DFT results

1. beta-Si₃N₄, Oᵢ-Oᵢ pair, most stable geometry for each charge state: HSE06 (remark: not checked against measurements) lowest principal value of the elastic dipole (positive if it expands the crystal) (charge 0) 12.6 eV, middle principal value of the elastic dipole (positive if it expands the crystal) (charge 0) 21.4 eV, highest principal value of the elastic dipole (positive if it expands the crystal) (charge 0) 27.6 eV
2. the aqueous equilibrium [Co(H2PO4)(H2O)5]²⁺ ⇌ [Co(HPO4)(H2O)5]⁺ + H⁺, ligand, in any protonation state: phosphate: DLPNO-CCSD(T)/CBS//B3LYP-D4 plus ωB97M-V/SMD solvation with no outer waters and a literature proton hydration energy (remark: the same calculation in ωB97M-V/SMD missed its lab check; the method's mean absolute error on like measurements is 4.4 log units) pKa at 25 °C -2.3
3. N(CH₃)₃ adsorbate on Rh(111): detailed balance with unit sticking on r2SCAN+rVV10//rev-vdW-DF2 (remark: the same calculation in rev-vdW-DF2 missed its lab check on binding energies; the slab's lower magnetic state isn't used) log10 of the desorption rate constant in s⁻¹ (200 °C) 0.7, log10 of the desorption rate constant in s⁻¹ (300 °C) 3.5, log10 of the desorption rate constant in s⁻¹ (400 °C) 5.4
4. F⁻ + CH₂CFCF₂⁺ ion-pair channel of gas-phase CF₃CF=CH₂ under electron impact, parent molecule: 2,3,3,3-tetrafluoropropene: r2SCAN-D4//ωB97X-D3(BJ) (remark: not checked against measurements) thermochemical threshold energy at 0 K 9.62 eV
5. Zn substituting for Si at the (112)[1-10] symmetric tilt grain boundary in C11b MoSi2, one solute atom per 0.82 nm²: RPBE (remark: not checked against measurements) Rice-Wang change in the work of separation per solute atom (negative if embrittling) (solute at its most stable site on either fracture surface) -0.37 eV
6. clean (101̄0)-oriented GaN surface, C atom (in C2H3O2; bonded to 2 O and C) of reacted acetic acid (split into C2H3O2 (on Ga) and H (on N)), areal coverage of 1.01 per square nanometer: r2SCAN+rVV10 (remark: other products may be lower) shortest bond length C-O 1.26 Å, longest bond length C-O 1.28 Å, bond length C-C 1.49 Å, height above the adsorbate-free surface's top heavy atom 2.2 Å
7. isolated Ne⁰–Sn⁰ atom pair, lowest electronic state found, relative to the separated-atom limit: scalar-relativistic MP2 (remark: not checked against measurements) interaction energy (0.2 Å apart) 9132.1 eV, interaction energy (0.25 Å apart) 5617.5 eV, interaction energy (0.3 Å apart) 3699.9 eV, interaction energy (0.35 Å apart) 2581.1 eV, interaction energy (0.4 Å apart) 1857.5 eV, interaction energy (0.45 Å apart) 1347.9 eV
8. non-polar orthorhombic (Pbcn) HfO2 with La on 6.25% of the cation sites and Ta on 6.25% of the cation sites, stress-free, one quasi-random Hf28La2Ta2O64 cell: PBEsol (remark: not checked against measurements) shortest edge of the pseudocubic cell 4.958 Å, middle edge of the pseudocubic cell 5.199 Å, longest edge of the pseudocubic cell 5.684 Å
9. gas-phase electron-impact dissociative ionization e + AsFCl → AsCl⁺ + F + 2e: r2SCAN-D4//ωB97X-D3(BJ) (remark: not checked against measurements) thermochemical threshold energy at 0 K 13.45 eV
10. Al substituting for Co at the Σ5 (310)[001] symmetric tilt grain boundary in fluorite CoSi2, one solute atom per 0.89 nm²: PBEsol (remark: not checked against measurements; the fracture surfaces are metastable) Rice-Wang change in the work of separation per solute atom (negative if embrittling) (solute left where the cleavage finds it) -0.70 eV
11. alpha-quartz SiO2 in P3221, F on O's site next to Sn on Si's site, charge 0, spin 1/2, about C1 symmetry, nucleus: O with 1 Si at 1.59 Å and 1 Sn at 1.93 Å, 1.93 Å from the atom with the most spin: HSE06 isotropic ¹⁷O hyperfine coupling a -81.1 MHz, axial ¹⁷O hyperfine coupling b (A∥ = a + 2b) -17.8 MHz, quadrupole coupling eQVzz/h of ¹⁷O -5.33 MHz, field-gradient asymmetry η 0.44, net spin on the atom (in its Voronoi cell) 0.106 electrons, net s spin on the atom (in its PAW sphere) 0.010 electrons
12. gaseous RhHCl2: ωB97M-V//ωB97X-D3(BJ) energy of the singlet relative to the triplet 7.8 kJ/mol
13. freestanding (111)-oriented HfO₂ thin film 5 cation layers thick, cut from the ferroelectric orthorhombic Pca2_1 phase, polar axis along c, 3 HCl adsorbed on each surface per 45 Å² cell: r2SCAN+rVV10 (remark: not checked against measurements) energy of the crystal that it was cut from relative to the bulk monoclinic (P21/c) phase 44.8 meV per cation
14. cyclo[C(CF₃)CHC(CF₃)OSiHO]* on Cu(111): rev-vdW-DF2 net Bader charge on the adsorbate -0.39 e, work function change on adsorption (one adsorbate per 1.41 nm²) 0.34 eV, highest harmonic wavenumber of the adsorbate 3108 cm-1
15. gas-phase reaction [CuH]2 → 2 CuH: a collision-limit estimate on r2SCAN-D4//PBE0-D3(BJ) (remark: not checked against measurements) log10 of an upper bound on the high-pressure rate constant in s⁻¹ (200 °C) -0.7, log10 of an upper bound on the high-pressure rate constant in s⁻¹ (300 °C) 2.1, log10 of an upper bound on the high-pressure rate constant in s⁻¹ (400 °C) 4.0
16. amorphous InGaZnO₄ with 6.9 OH groups/nm², Ti atom (bonded to 4 N, and to O of the surface) of intact adsorbed Ti(NMe2)4, areal coverage of 0.86 per square nanometer: r2SCAN ΔSCF on r2SCAN+rVV10 geometries (remark: its lab check passed, but had no case like this; one small patch, and a learned potential made the glass; the surface is metastable, as it has a lower form; its calibration, in a metal, may not carry over; less sure for a transition metal in a compound) core-level Ti 2p3/2 binding energy (from the vacuum level of the adsorbate-free surface, calibrated to one measured line) 460.72 eV
17. Si2N2O in Cmc21, Al on Si's site, charge +1, spin 1, about C1 symmetry, nucleus: Si with 1 O at 1.60 Å and 3 N at 1.70 to 1.77 Å, 1.77 Å from the atom with the most spin, mean of 2 alike: HSE06 net spin on the atom (in its Voronoi cell) -0.005 electrons, net s spin on the atom (in its PAW sphere) -0.003 electrons, net p spin on the atom (in its PAW sphere) -0.009 electrons, net d spin on the atom (in its PAW sphere) 0.002 electrons
18. CH₃CC adsorbed on Al₃Sc(111) exposing both Al and Sc atoms: rev-vdW-DF2 net Bader charge on the adsorbate -2.84 e, work function change on adsorption (one adsorbate per 1.16 nm²) -0.24 eV, highest harmonic wavenumber of the adsorbate 2962 cm-1
19. the gas-phase dissociation SiHClI2 → SiHClI + I: CCSD(T)//ωB97X-D3(BJ) (remark: not checked against measurements) bond dissociation energy at 0 K 3.00 eV
20. CO on O-terminated TiN(111), with 1 ML O in the next-layer N sites and 1/3 of the O atoms capped by H, molecular adsorption, coverage 1.08 nm⁻²: RPA@PBEsol//r2SCAN+rVV10 (remark: not checked against measurements; an idealized termination) adsorption energy (negative if bound) -0.17 eV
21. TiSi₂ in #63, Vac(Ti) defect: r²SCAN relaxation volume (216-site supercell) -5.0 Å³, distance from the vacant site to the nearest Si atom 2.44 Å
22. CH₂C* dissociation to CHC* + H* on the RhAl(110) surface exposing both Al and Rh: harmonic transition-state theory on r2SCAN+rVV10//rev-vdW-DF2 (remark: the same calculation in rev-vdW-DF2 missed its lab check on barriers) log10 of the forward rate constant in s⁻¹ (200 °C) 5.6, log10 of the forward rate constant in s⁻¹ (300 °C) 7.0, log10 of the forward rate constant in s⁻¹ (400 °C) 7.9, log10 of the backward rate constant in s⁻¹ (300 °C, per site at unit coverages) 3.6
23. amorphous In-Ga-Zn oxide (In:Ga:Zn = 1:3:2), Ga atom (bonded to 4 O at 1.81 to 1.87 Å), defect-free, quenched sample 3: LAK on r2SCAN geometries (remark: such values missed their lab check; a learned potential made the glass) quadrupole coupling C_Q of ⁷¹Ga -19.5 MHz
24. asymmetric Σ3 [11̄0] tilt boundary of a (552)/(112) bicrystal of bcc Ta: PBEsol + Landauer transport (remark: the same calculation in r2SCAN missed its lab check; may depend on the cell's size) specific resistance 1.08 fΩ m², mean electron reflection probability (incident from the (552) grain) 65.5 %, mean electron reflection probability (incident from the (112) grain) 65.8 %, Landauer conductance per area 0.6069 ×10¹⁵ S/m²
25. a-SiO₂ between two TiN(001) contacts (1.7 extra O/nm²), Si atom (bonded to 3 O at 1.62 to 1.69 Å and 1 N at 1.74 Å; 2.3 Å into the amorphous SiO2 from the electrode's outer plane) in a stack: r2SCAN ΔSCF (remark: atoms' shifts narrowly missed their lab check; one small model of the interface; the oxide's binding energies are probably too high) core-level Si 2p binding energy (from the Fermi level, calibrated to one measured line) 102.96 eV
26. dissociation of adsorbed MoBr₄ into adsorbed MoBr₃ and Br on Br-precovered Mo(110) (5.3 Br atoms per nm²), 1.12 nm² surface supercell: harmonic transition-state theory on RPBE//rev-vdW-DF2 (remark: it may split as it lands; the barrier may be too high, as the path starts above the reactants' lowest state; no saddle, and the path may rise further) log10 of the forward rate constant in s⁻¹ (200 °C) 8.7, log10 of the forward rate constant in s⁻¹ (300 °C) 9.4, log10 of the forward rate constant in s⁻¹ (400 °C) 9.9
27. w-Al₀.₇₅Sc₀.₂₅N:Ga with Ga at 8.33% of cation sites, (0001) film, biaxial strain ε = -1%, one quasi-random cation arrangement in an Al₃₂Sc₁₂Ga₄N₄₈ cell: r²SCAN (remark: the same calculation in r2SCAN+rVV10 missed its lab check) optical permittivity perpendicular to c 4.85, optical permittivity along c 5.06
28. Mo₂N(001) slab (β phase, Mo/N termination) with CH₃Cl adsorbed: rev-vdW-DF2 (remark: this method missed its lab check on binding energies) harmonic free energy of adsorption at 10 Pa (200 °C) 0.34 eV, harmonic free energy of adsorption at 10 Pa (300 °C) 0.55 eV, harmonic free energy of adsorption at 10 Pa (400 °C) 0.76 eV
29. gas-phase reaction Ir(EtCp)(cod) → Ir(EtCp) + cod, cod: 1,5-cyclooctadiene: a collision-limit estimate on r2SCAN-D4//PBE0-D3(BJ) with Lindemann falloff (remark: not checked against measurements; the products need a change of spin) log10 of an upper bound on the rate constant in s⁻¹ (300 °C, in 100 Pa of N2) -22.5
30. MgZn7Se8 in F-43m, Ti on Mg's site, an ordered alloy, with the pure elements as reservoirs: rev-vdW-DF2 with HSE06 band edges (remark: not checked against measurements) formation energy with Fermi level in mid gap 1.14 eV, most stable charge with Fermi level in mid gap 1 e
31. gas-phase reaction RhCp(CO)2 + H2 → RhH(CO)2 + CpH: ωB97M-V//PBE0-D3(BJ) (remark: not checked against measurements) reaction enthalpy at 298 K 169.9 kJ/mol, Gibbs energy of reaction at 298 K and 1 bar 150 kJ/mol, Gibbs energy of reaction at 500 K and 1 bar 136 kJ/mol, Gibbs energy of reaction at 700 K and 1 bar 123 kJ/mol
32. monoclinic (P21/c) Hf0.5Zr0.5O2 with Mg on 3.12% of the cation sites and compensating vacancies on 1.56% of the O sites, clamped to the polar phase's (111) plane at 0% biaxial strain, in its own lowest orientation, one quasi-random Zr16Hf15MgO63 cell: r2SCAN+rVV10 (remark: not checked against measurements; the monoclinic phase is strongly distorted) mean static permittivity (at fixed strain) 27.3, static permittivity normal to the film (at fixed strain, with its long axis at about 55° to the film's normal, its twofold axis at about 55° to the film's normal and the normal within its acute angle) 22.6, mean optical permittivity 4.66, lowest principal static permittivity (at fixed strain) 16.5, middle principal static permittivity (at fixed strain) 23.4, highest principal static permittivity (at fixed strain) 42.1